DFT results

atomic H adsorbed on Ru(0001) precovered with 9.8 O per nm², 1.02 nm² cell / rev-vdW-DF2 / shortest H-Ru distance (adsorbate H, surface Ru) 1.81 Å